Simulation summary

- a Si vacancy near the interface of Si3N4 on Si(111), 0.7 Å into the Si from interface 1, at a site bonded to 1 N + 3 Si: r2SCAN (remark: one site in one model; one charge is only metastable; a nearby site is lower; a lower state of another sort isn't counted; the same calculation in HSE06 missed its lab check) Fermi energy relative to the Si VBM at which charge states -1 and -2 are equally stable 1.05 eV
- O interstitial near the HfO2–Si(001) interface, 0.6 Å into the Si from interface 1, the upper (001) face of Si against HfO2, bonded to 2 Si at charge 0, bonded to 1 Hf + 1 Si at charge -2: HSE06 (remark: one site in one model; one charge is only metastable; not converged with the cell's size; its depth differs with its charge; this method missed its lab check) Fermi energy relative to the Si VBM at which charge states 0 and -2 are equally stable 2.18 eV, trap depth below the Si conduction band, 0/-2 transition -1.05 eV, trap energy ET − EV for the 0/-2 transition, with respect to the a-HfO2 valence band 4.36 eV, Ec − E(0/-2), amorphous HfO2 1.20 eV
- oxygen vacancy with F added, close to the interface between SiO2 and Si(001) (model 3), a-SiO2 side of interface 1, d = 0.4 Å: HISS (remark: one site in one model; the passivant doesn't stay bonded at the defect; its rebonding leaves an atom further out short of a bond; its depth differs with its charge; the same calculation in HSE06 missed its lab check) Fermi energy relative to the Si VBM at which charge states +1 and 0 are equally stable 0.66 eV
- V_Si near the interface of HfO2/SiO2 on Si(001), in Si, 7.2 Å from interface 1 (upper Si(001) face in contact with SiO2), site coordinated by 4 Si: TASK (remark: one site in one model; one charge is only metastable; a nearby site is lower; a lower state of another sort isn't counted; the same calculation in HSE06 missed its lab check) Fermi energy relative to the Si VBM at which charge states +2 and +1 are equally stable -0.42 eV
- N_Si + H near the Si4O5N2/Si(001) interface, 2.1 Å deep in Si, measured from interface 1: r2SCAN (remark: one site in one model; one charge is only metastable; the passivant doesn't stay bonded at the defect; the defect moves or rebonds away from this site; includes a wider rearrangement of the stack; its rebonding leaves an atom further out short of a bond; its depth differs with its charge; the same calculation in HSE06 missed its lab check) Fermi energy relative to the Si VBM at which charge states 0 and -1 are equally stable 2.24 eV